Computed values

| Compound | Symmetry | Theory | Remark | Bulk modulus [GPa] |
|---|---|---|---|---|
| orthorhombic Rh5Sn | Cmmm, no. 65 | PET-OMAD-S (machine-learned potential) | - | 234 |
| hexagonal CuGaHf | P-6m2, no. 187 | DFT (PBEsol) | - | 141 |
| tetragonal AlFeGe | P4/nmm, no. 129 | DFT (PBEsol) | - | 143 |
| tetragonal Au3Mn4Rh | I4/mmm, no. 139 | DFT (PBEsol) | not the ground state | 139 |
| monoclinic AlLuO8Ta2 | P2/m, no. 10 | DFT (PBEsol) | - | 209 |
| In4Ga2P3Sb3 | Pmm2 | PET-MAD-S 1.6 (machine-learned potential) | - | 55 |
| ScRhPtIn | I-4m2 | PET-OMat-S (machine-learned potential) | - | 146 |
| trigonal Cd3S6Se2Zn5 | P3m1, no. 156 | Stillinger-Weber (force field) | - | 78 |
| orthorhombic BiCoS | Pmn21, no. 31 | HSEsol | - | 118 |
| MoZnAl2 | I4/mmm | DFT (PBEsol) | - | 152 |
| orthorhombic AsCaMgSbSr | Cmc21, no. 36 | PET-OMat-S (machine-learned potential) | - | 36 |
| rhombohedral As2CsNa3Rb2 | R-3m, no. 166 | DFT (PBEsol) | - | 13 |